Within HSE06 on r2SCAN geometries, an O atom (bonded to 1 In and 2 Zn; 1.55 Å from the defect) at interstitial H (charge +1; as a hydroxyl; nearest metals Ga at 2.3 Å, Zn at 2.5 Å, Zn at 2.7 Å, In at 2.8 Å and In at 3.5 Å) in a-InGaZnO₄ (cooling rate 270 K/ps) (remark: such values missed their lab check; a learned potential made the glass; includes a lasting rearrangement of the glass) is found to have a ¹⁷O quadrupolar coupling constant C_Q of 2.93 MHz.